Calculations on cleavage through a sheet of Si on Al sites in the (01-12) plane of Al2O3 (R-3c) (corundum-type structure, 2.05 Si per nm² or 1 per 2 primitive cells of the plane, neutral cell, cut between atomic planes 1.35 Å apart, with O outermost on both sides) with HSE06 on r²SCAN geometries (remark: not checked against measurements; may depend on the slab's thickness) yield a change in relaxed ideal work of fracture per Si atom (energy at the new surface minus that in the bulk, negative if embrittling) of -2.75 eV, a relative change in relaxed work of separation with respect to the pure crystal of -24.8 % and a relaxed cleavage energy (sum over both faces) of 2.73 J/m².